aqueous [Ce(C2H3O2)3(H2O)4] (tricapped trigonal prismatic, doublet, ligand bound by 5 carboxyl O; ligand, in any protonation state: acetate) was studied in B3LYP-D4/C-PCM with 12 explicit outer waters, where its mean coordination bond length ⟨Ce–O(carboxyl)⟩ equals 2.600 angstrom, its ⟨r(Ce–OH2)⟩ equals 2.599 angstrom, its count of donated hydrogen bonds to outer-sphere water equals 7 and its number of H-bonds accepted by the solute from the outer waters equals 9. Within B3LYP-D4/C-PCM with 12 explicit outer waters, the [Ce(C₂H₃O₃)(H₂O)₇]2+ cation in aqueous media (dodecahedral, doublet, ligand bound by 1 carboxyl O, protonated at alcohol O; ligand, in any protonation state: glycolate) is found to have a mean coordination bond length ⟨Ce–O(carboxyl)⟩ of 2.442 angstrom, a ⟨r(Ce–OH2)⟩ of 2.583 angstrom, a count of donated hydrogen bonds to outer-sphere water of 10 and a number of H-bonds accepted by the solute from the outer waters of 3.